Within r2SCAN, tetragonal MgTaRuCu (P42/mmc, no. 131) is found to have an electronic density of states near the Fermi level (within about 0.4 eV) of 0.617 states/eV per atom and a ΔE relative to the F-43m configuration of 20.95 meV atom⁻¹. L12 NbRu3 (+1.2% uniaxial strain along [110]) was studied in r2SCAN, where its cell volume per atom equals 14.6 Å^3/atom. Within HSE03, WMoCr2C2 (Pm) is found to have a cell volume per atom of 10.9 Å^3/atom. trigonal TaHf7N4 (P3m1, no. 156) was studied in PBEsol, where its heat of formation equals -1.29 eV/atom. gamma-MoC (P-6m2, no. 187) (+2% uniaxial strain along [1-100]) was studied in BEEF-vdW, where its cell volume per atom equals 10.6 Å^3/atom. Within r2SCAN, CaLaScCu6 (P6/mmm) is found to have a frequency of the lowest Γ-point optical mode (negative values denote imaginary frequencies) of -33.93 1/cm. orthorhombic NbNi5Pd3 (Imm2, no. 44) was studied in MACE-MPA-0 (machine-learned potential), where its G_VRH equals 79.42 GPa, its VRH-averaged elastic modulus E equals 209.2 GPa, its polycrystalline Poisson's ratio ν (Hill average) equals 0.317, its vL (polycrystal) equals 5.487 km s⁻¹, its transverse sound velocity vt of the polycrystalline aggregate equals 2.838 km s⁻¹ and its Debye temperature from elastic constants equals 400.2 K. WAlO4 (Cmmm) (-1.5% uniaxial strain along [010]) was studied in r²SCAN+SOC, where its electronic density of states near the Fermi level (within about 0.2 eV) equals 0.166 states/eV per atom. Within PET-MAD-S 1.6 (machine-learned potential), tetragonal BaCaAg2Te2F2 (P4mm, no. 99) is found to have a G_VRH of 21.01 GPa, a VRH-averaged elastic modulus E of 55.40 GPa, an elastic constant C11 of 91.32 GPa, an elastic constant C12 of 30.73 GPa, an elastic constant C13 of 39.57 GPa and an elastic constant C33 of 60.44 GPa. orthorhombic MnRu3 (Pmmn, no. 59) (+2.4% biaxial strain in the (001) plane) was studied in r2SCAN, where its lattice parameter a equals 4.284 Å, its b lattice parameter equals 5.447 Å, its cell parameter along the c axis equals 4.543 Å, its crystal density equals 11.22 g/cm³, its nearest-neighbor distance averaged over all atoms equals 2.598 Å and its shortest bond length from Mn to its first coordination sphere equals 2.600 Å. Within PBEsol, tetragonal MoCuAl2 (P4/mmm, no. 123) is found to have a reflectance at 589 nm of 48.21 %, a refractive index at 589 nm of 3.284, an extinction coefficient κ (λ = 589 nm) of 2.648, a refractive index at 193 nm of 2.030 and an extinction coefficient κ (λ = 193 nm) of 2.494. orthorhombic TaCo (Immm, no. 71) was studied in LDA (VWN) (remark: doubtful: it includes the strain energy of another functional's geometry), where its total-energy difference E − E_Pnma equals 56.97 meV atom⁻¹. Within r2SCAN, Mn2Ir5Rh5 (Pmmm) is found to have a theoretical band gap of 0.00 eV. Within r²SCAN+D3(BJ), hexagonal WMo3S4Te4 (P-6m2, no. 187) is found to have a cell volume per atom of 21.3 Å^3/atom. Within PBEsol+DMFT, trigonal CaTiN2 (P3m1, no. 156) is found to have a largest persistent d-electron local moment in the paramagnet of 0.053 μ_B and a largest instantaneous d-shell moment m_inst of 1.323 μ_B. monoclinic MgRh6Pt (C2/m, no. 12) was studied in LDA (VWN) (remark: doubtful: the average over energy may be far from the value at the Fermi level itself, and can even change the other way), where its electronic density of states near the Fermi level (within about 0.2 eV) equals 1.194 states/eV per atom. Within LDA, cubic CrFe3Se4 (P-43m, no. 215) (remark: doubtful: it includes the strain energy of another functional's geometry) is found to have a heat of formation of -0.05 eV/atom. Sr2Sc2O5 (P4/mmm) was studied in MS2 (remark: doubtful: it includes the strain energy of another functional's geometry), where its heat of formation equals -3.29 eV/atom. Within N12, trigonal SrHfTeO6 (P312, no. 149) (on the lattice of SrPtTeO6) is found to have a K0 of 113 GPa. tetragonal LiCd2GaS4 (I-4, no. 82) (+4.5% biaxial strain in the (001) plane) was studied in r2SCAN, where its direction-averaged hole mass mh (harmonic mean) equals 0.531 m0, its strain energy equals 15.31 meV atom⁻¹ and its ⟨σ∥⟩ (tension positive) equals 2.318 GPa. Within LDA, cubic Sr2HgGe (Pm-3m, no. 221) is found to have a cell volume per atom of 27.4 Å^3/atom. VNi3 (P63/mmc) was studied in PET-OMat-S (machine-learned potential), where its K0 equals 209 GPa. Within HSE06, tetragonal CoNi3 (I4/mmm, no. 139) is found to have a cell volume per atom of 11.2 Å^3/atom. Within BEEF-vdW, rhombohedral Sn4WSe10 (R3m, no. 160) is found to have an electronic density of states near the Fermi level (within about 0.4 eV) of 0.296 states/eV per atom. Within HSE06, tetragonal MnFeHfGe2 (I-4m2, no. 119) is found to have an electronic density of states near the Fermi level (within about 0.2 eV) of 0.240 states/eV per atom, a spin polarization near the Fermi level of -4.71 % and a largest local spin magnetic moment μ_spin of 3.750 μ_B. Within rev-vdW-DF2, In3GaS4 (P3m1) is found to have a theoretical min. direct gap of 0.650 eV. Within PBEsol, tetragonal Fe4CoPd3 (P4/mmm, no. 123) is found to have a heat of formation of -0.01 eV/atom. Within HSE06, trigonal SrAg2SeTe (P3m1, no. 156) (-1.5% biaxial strain in the (10-10) plane) is found to have a cell volume per atom of 26.8 Å^3/atom. tetragonal Pt5Ag4 (I4/m, no. 87) was studied in r2SCAN, where its electronic density of states near the Fermi level (within about 0.2 eV) equals 0.494 states/eV per atom. Within PBEsol, rhombohedral LaY2B6 (R-3m, no. 166) (+2% biaxial strain in the (0001) plane) is found to have a cell volume per atom of 12.8 Å^3/atom. Within HSE06, tetragonal Mn3FePd4 (P4/mmm, no. 123) (remark: not the ground state) is found to have a theoretical band gap of 0.00 eV. MgFe4Ga3 (R-3m) (at 8 GPa) was studied in r2SCAN, where its net spin moment equals 1.04 Bohr magnetons per atom.